Relaxed structures from a DFT study of cleavage through a sheet of Se on N sites in the (10-10) plane of AlN (P63mc); wurtzite structure, 1.62 Se per nm² or 1 per 4 primitive cells of the plane, neutral cell, cut between atomic planes 1.79 Å apart, with Al and N outermost on both sides

They can include metastable forms, forms that only their symmetry keeps from distorting, and reference structures, such as a clean host or a free molecule. Many lattices were held, and may come from another functional. Learned potentials proposed many of the starting structures, and made any amorphous part.

A slab (32 Al, 31 N and 1 Se atoms), relaxed in r2SCAN with the first 16 atoms held:
64
Lattice="6.2097 -4.9754 0 6.2097 4.9754 0 0 0 21.5" pbc="T T F"
N 6.209 -4.375 9.835
Al 3.105 -2.476 9.835
Al 6.209 -2.476 9.835
Al 9.314 -2.476 9.835
N 3.105 0.6 9.835
N 6.209 0.6 9.835
N 9.314 0.6 9.835
Al 6.209 2.499 9.835
Al 6.209 -4.964 11.628
N 3.105 -1.887 11.628
N 6.209 -1.887 11.628
N 9.314 -1.887 11.628
Al 3.105 0.011 11.628
Al 6.209 0.011 11.628
Al 9.314 0.011 11.628
N 6.209 3.088 11.628
N 3.105 -2.383 6.313
N 6.209 -2.382 6.313
N 9.314 -2.383 6.313
N 6.209 2.592 6.312
Al 6.209 -4.11 6.562
Al 3.105 0.864 6.564
Al 6.209 0.863 6.567
Al 9.314 0.864 6.564
Al 4.657 -1.792 7.029
Al 7.762 -1.792 7.029
Al 4.657 3.183 7.027
Al 7.761 3.183 7.027
N 1.551 0.101 7.103
N 4.656 0.101 7.106
N 7.763 0.101 7.106
N 10.867 0.101 7.103
N 4.657 -1.899 8.987
N 7.762 -1.899 8.987
Al 1.553 -0.03 9.014
Al 4.659 -0.029 9.019
Al 7.76 -0.029 9.019
Al 10.866 -0.03 9.014
N 4.657 3.077 8.985
N 7.762 3.077 8.985
Al 4.66 -2.495 12.506
Al 7.759 -2.495 12.506
N 4.656 0.624 12.468
N 7.763 0.624 12.468
Al 4.672 2.509 12.504
Al 7.747 2.509 12.504
N 1.535 0.58 12.556
N 10.884 0.58 12.556
N 4.588 -1.825 14.272
N 7.831 -1.825 14.272
Al 4.584 0.058 14.269
Al 7.835 0.058 14.269
Al 1.62 -0.007 14.405
Al 10.799 -0.007 14.405
N 4.719 3.065 14.355
N 7.7 3.065 14.355
Al 3.124 2.396 14.997
Al 9.295 2.396 14.997
N 6.209 0.306 15.12
N 3.131 0.64 15.142
N 9.288 0.64 15.142
Al 6.209 -1.784 15.162
Al 6.209 2.243 15.297
Se 6.209 -4.15 16.03

A slab (32 Al, 31 N and 1 Se atoms), relaxed in r2SCAN with the first 16 atoms held:
64
Lattice="6.2097 -4.9754 0 6.2097 4.9754 0 0 0 21.5" pbc="T T F"
N 6.209 -4.375 9.835
Al 3.104 -2.476 9.835
Al 6.209 -2.476 9.835
Al 9.314 -2.476 9.835
N 3.104 0.6 9.835
N 6.209 0.6 9.835
N 9.314 0.6 9.835
Al 6.209 2.499 9.835
Al 6.209 -4.964 11.628
N 3.104 -1.887 11.628
N 6.209 -1.887 11.628
N 9.314 -1.887 11.628
Al 3.104 0.011 11.628
Al 6.209 0.011 11.628
Al 9.314 0.011 11.628
N 6.209 3.088 11.628
N 3.105 -2.386 6.317
N 6.209 -2.385 6.318
N 9.314 -2.386 6.317
N 6.209 2.588 6.316
Al 6.209 -4.114 6.564
Al 3.104 0.86 6.565
Al 6.209 0.86 6.568
Al 9.314 0.86 6.565
Al 4.657 -1.793 7.031
Al 7.762 -1.793 7.031
Al 4.657 3.181 7.03
Al 7.762 3.181 7.03
N 1.551 0.098 7.103
N 4.656 0.098 7.106
N 7.763 0.098 7.106
N 10.867 0.098 7.103
N 4.657 -1.898 8.992
N 7.761 -1.898 8.992
Al 1.553 -0.029 9.016
Al 4.658 -0.027 9.02
Al 7.76 -0.027 9.02
Al 10.866 -0.029 9.016
N 4.656 3.077 8.989
N 7.762 3.077 8.989
Al 4.659 -2.493 12.453
Al 7.76 -2.493 12.453
N 1.538 0.585 12.509
N 4.655 0.601 12.458
N 7.764 0.601 12.458
N 10.88 0.585 12.509
Al 4.673 2.487 12.469
Al 7.746 2.487 12.469
N 4.649 -2.384 14.356
N 7.77 -2.384 14.356
Al 1.652 0.713 14.423
Al 4.659 0.672 14.387
Al 7.76 0.672 14.387
Al 10.766 0.713 14.423
N 4.684 2.587 14.369
N 7.735 2.587 14.369
Al 3.081 -1.66 14.933
Al 9.338 -1.66 14.933
Al 6.209 -1.664 15
N 3.148 0.072 15.143
N 6.209 0.105 15.122
N 9.271 0.072 15.143
Al 6.209 2.821 15.427
Se 6.209 -4.721 16.096

A slab (32 Al, 31 N and 1 Se atoms, net moment 1 μB), relaxed in r2SCAN with the first 16 atoms held:
64
Lattice="6.2097 -4.9754 0 6.2097 4.9754 0 0 0 21.5" pbc="T T F"
N 6.209 -4.375 9.835
Al 3.104 -2.476 9.835
Al 6.209 -2.476 9.835
Al 9.314 -2.476 9.835
N 3.104 0.6 9.835
N 6.209 0.6 9.835
N 9.314 0.6 9.835
Al 6.209 2.499 9.835
Al 6.209 -4.964 11.628
N 3.104 -1.887 11.628
N 6.209 -1.887 11.628
N 9.314 -1.887 11.628
Al 3.104 0.011 11.628
Al 6.209 0.011 11.628
Al 9.314 0.011 11.628
N 6.209 3.088 11.628
N 3.105 -2.385 6.317
N 6.209 -2.383 6.319
N 9.314 -2.385 6.317
N 6.209 2.589 6.316
Al 6.209 -4.112 6.565
Al 3.104 0.862 6.567
Al 6.209 0.861 6.57
Al 9.314 0.862 6.567
Al 4.656 -1.793 7.032
Al 7.762 -1.793 7.032
Al 4.657 3.182 7.03
Al 7.761 3.182 7.03
N 1.551 0.099 7.103
N 4.656 0.099 7.107
N 7.763 0.099 7.107
N 10.867 0.099 7.103
N 4.657 -1.897 8.993
N 7.761 -1.897 8.993
Al 1.553 -0.028 9.016
Al 4.658 -0.026 9.021
Al 7.76 -0.026 9.021
Al 10.866 -0.028 9.016
N 4.656 3.078 8.989
N 7.762 3.078 8.989
Al 4.657 -2.497 12.448
Al 7.761 -2.497 12.448
N 1.538 0.584 12.504
N 4.655 0.603 12.456
N 7.764 0.603 12.456
N 10.88 0.584 12.504
Al 4.676 2.489 12.474
Al 7.743 2.489 12.474
N 4.644 -2.389 14.348
N 7.775 -2.389 14.348
Al 1.651 0.708 14.419
Al 4.661 0.674 14.387
Al 7.758 0.674 14.387
Al 10.768 0.708 14.419
N 4.69 2.587 14.374
N 7.728 2.587 14.374
Al 3.078 -1.658 14.916
Al 9.341 -1.658 14.916
Al 6.209 -1.665 14.955
N 3.149 0.071 15.138
N 6.209 0.09 15.108
N 9.27 0.071 15.138
Al 6.209 2.808 15.471
Se 6.209 -4.704 16.078

A slab (32 Al, 31 N and 1 Se atoms, net moment 1 μB), relaxed in r2SCAN with the first 16 atoms held:
64
Lattice="6.2097 -4.9754 0 6.2097 4.9754 0 0 0 21.5" pbc="T T F"
N 6.209 -4.375 9.835
Al 3.105 -2.476 9.835
Al 6.209 -2.476 9.835
Al 9.314 -2.476 9.835
N 3.105 0.6 9.835
N 6.209 0.6 9.835
N 9.314 0.6 9.835
Al 6.209 2.499 9.835
Al 6.209 -4.964 11.628
N 3.105 -1.887 11.628
N 6.209 -1.887 11.628
N 9.314 -1.887 11.628
Al 3.105 0.011 11.628
Al 6.209 0.011 11.628
Al 9.314 0.011 11.628
N 6.209 3.088 11.628
N 3.105 -2.383 6.312
N 6.209 -2.381 6.313
N 9.314 -2.383 6.312
N 6.209 2.592 6.312
Al 6.209 -4.11 6.563
Al 3.105 0.864 6.565
Al 6.209 0.864 6.568
Al 9.314 0.864 6.565
Al 4.657 -1.791 7.029
Al 7.762 -1.791 7.029
Al 4.657 3.183 7.027
Al 7.762 3.183 7.027
N 1.552 0.101 7.103
N 4.656 0.101 7.106
N 7.763 0.101 7.106
N 10.867 0.101 7.103
N 4.657 -1.899 8.987
N 7.761 -1.899 8.987
Al 1.553 -0.03 9.014
Al 4.659 -0.029 9.019
Al 7.76 -0.029 9.019
Al 10.866 -0.03 9.014
N 4.657 3.077 8.985
N 7.762 3.077 8.985
Al 4.659 -2.496 12.502
Al 7.759 -2.496 12.502
N 4.656 0.626 12.467
N 7.763 0.626 12.467
Al 4.675 2.511 12.509
Al 7.743 2.511 12.509
N 1.535 0.579 12.556
N 10.884 0.579 12.556
N 4.584 -1.826 14.264
N 7.835 -1.826 14.264
Al 4.585 0.058 14.266
Al 7.834 0.058 14.266
Al 1.62 -0.011 14.406
Al 10.799 -0.011 14.406
N 4.722 3.062 14.359
N 7.697 3.062 14.359
Al 3.124 2.39 14.975
Al 9.294 2.39 14.975
Al 6.209 -1.774 15.142
N 6.209 0.281 15.117
N 3.132 0.638 15.144
N 9.287 0.638 15.144
Al 6.209 2.236 15.352
Se 6.209 -4.125 16.022

A periodic cell of the crystal with a sheet of the guest (32 Al, 31 N and 1 Se atoms), relaxed in r2SCAN with its height free:
64
Lattice="6.2097 -4.9754 0 6.2097 4.9754 0 0 0 10.9098" pbc="T T T"
N 3.097 -1.874 0.891
N 9.323 -1.874 0.891
N 6.21 -1.789 0.949
Al 3.102 0.024 0.908
Al 9.317 0.024 0.908
N 6.21 2.972 0.921
Al 6.21 0.096 0.958
Al 6.21 4.807 1.432
Al 4.654 -2.442 1.828
Al 7.765 -2.442 1.828
N 4.639 0.595 1.833
N 7.78 0.595 1.833
Al 4.631 2.473 1.846
Al 7.788 2.473 1.846
N 1.628 0.653 1.867
N 10.791 0.653 1.867
N 4.665 -1.881 3.639
N 7.754 -1.881 3.639
Al 1.501 -0.021 3.645
Al 4.644 0.013 3.634
Al 7.776 0.013 3.634
Al 10.918 -0.021 3.645
N 4.63 3.039 3.654
N 7.789 3.039 3.654
Al 3.132 -2.504 4.542
Al 9.287 -2.504 4.542
N 3.086 0.576 4.537
N 6.21 0.588 4.54
N 9.333 0.576 4.537
Al 6.21 2.489 4.531
N 6.21 -4.345 4.62
Al 6.21 -2.465 4.559
N 3.114 -1.899 6.347
N 9.306 -1.899 6.347
Al 3.122 -0.003 6.303
Al 6.21 0.003 6.332
Al 9.298 -0.003 6.303
N 6.21 3.088 6.348
Al 6.21 -4.96 6.375
N 6.21 -1.89 6.375
N 1.592 0.592 7.242
N 4.661 0.596 7.233
N 7.758 0.596 7.233
N 10.827 0.592 7.242
Al 4.653 2.478 7.22
Al 7.766 2.478 7.22
Al 4.654 -2.471 7.272
Al 7.765 -2.471 7.272
Al 1.808 -0.116 8.935
Al 10.611 -0.116 8.935
Al 4.662 0.08 9.04
Al 7.757 0.08 9.04
N 4.628 3.013 9.047
N 7.791 3.013 9.047
N 4.625 -1.812 9.057
N 7.795 -1.812 9.057
Al 3.13 -2.484 10.011
Al 9.289 -2.484 10.011
Al 6.21 -2.028 10.015
N 3.149 0.603 9.995
N 6.21 0.562 9.994
N 9.27 0.603 9.995
Al 6.21 2.504 9.995
Se 6.21 -4.358 10.115

A periodic cell of the crystal with a sheet of the guest (32 Al, 31 N and 1 Se atoms, net moment 1 μB), relaxed in r2SCAN with its height free:
64
Lattice="6.2097 -4.9754 0 6.2097 4.9754 0 0 0 10.9063" pbc="T T T"
N 3.097 -1.874 0.882
N 9.325 -1.874 0.882
N 6.211 -1.786 0.941
Al 3.104 0.023 0.9
Al 9.318 0.023 0.9
N 6.211 2.971 0.912
Al 6.211 0.097 0.95
Al 6.211 4.804 1.452
Al 4.655 -2.441 1.821
Al 7.767 -2.441 1.821
N 4.641 0.594 1.825
N 7.781 0.594 1.825
Al 4.633 2.471 1.839
Al 7.789 2.471 1.839
N 1.639 0.661 1.854
N 10.784 0.661 1.854
N 4.667 -1.878 3.631
N 7.755 -1.878 3.631
Al 1.488 -0.024 3.631
Al 4.642 0.015 3.626
Al 7.78 0.015 3.626
Al 10.935 -0.024 3.631
N 4.628 3.034 3.647
N 7.795 3.034 3.647
Al 3.136 -2.506 4.532
Al 9.286 -2.506 4.532
N 3.083 0.575 4.527
N 6.211 0.587 4.532
N 9.34 0.575 4.527
Al 6.211 2.487 4.521
N 6.211 -4.337 4.627
Al 6.211 -2.463 4.552
N 3.116 -1.899 6.339
N 9.306 -1.899 6.339
Al 3.121 -0.003 6.291
Al 6.211 0.002 6.323
Al 9.301 -0.003 6.291
N 6.211 3.087 6.339
Al 6.211 -4.961 6.371
N 6.211 -1.89 6.369
N 1.595 0.592 7.237
N 4.661 0.595 7.224
N 7.761 0.595 7.224
N 10.828 0.592 7.237
Al 4.654 2.477 7.211
Al 7.768 2.477 7.211
Al 4.656 -2.471 7.264
Al 7.767 -2.471 7.264
Al 1.805 -0.113 8.93
Al 10.617 -0.113 8.93
N 4.627 -1.81 9.048
N 7.795 -1.81 9.048
Al 4.665 0.082 9.031
Al 7.757 0.082 9.031
N 4.629 3.014 9.036
N 7.793 3.014 9.036
Al 3.131 -2.483 10.001
Al 9.291 -2.483 10.001
Al 6.211 -2.036 10.006
N 3.152 0.604 9.983
N 6.211 0.568 9.984
N 9.271 0.604 9.983
Al 6.211 2.508 9.987
Se 6.211 -4.362 10.118
